First-principles data

Within r2SCAN+rVV10, Immm V3B4(110) on C2/m Sc2Si2O7(010) (remark: this method failed a lab check: work of separation) is found to have an interface separation energy of 1.85 J/m2.